First-principles data

According to rev-vdW-DF2//r2SCAN+rVV10, SiMe3(OMe) adsorbed on amorphous SiO2 with 4.1 F per nm² (coverage 0.69 per nm², intact) (remark: not checked against measurements; one small patch, and a learned potential made the glass; the surface is metastable, as it has a lower form) has a binding energy to the surface (negative if bound) of -0.58 eV. At the r2SCAN+rVV10 level, tetragonal (P42/nmc) HfO2 with La on 6.25% of the cation sites, Si on 3.12% of the cation sites and compensating vacancies on 1.56% of the O sites (stress-free, one quasi-random Hf29La2SiO63 cell) (remark: the tetragonal cell is distorted, and is tetragonal only on average) shows an average volume per cation of 33.60 Å3. At the ωB97X-D3(BJ) level, gaseous Mo(NtBu)(NH2)2⁺ (doublet, cation of: diamido(tert-butylimido)molybdenum) shows a zero-point vibrational energy (ZPVE) of 4.862 eV. According to PBE0-D3(BJ), gaseous HfBr4 has a r(Hf-Br) between the central atom and the ligand of 2.448 Å, an IAO charge on the central Hf of 1.05 e and a net atomic charge of the central hafnium atom by Bader partitioning of 2.27 e.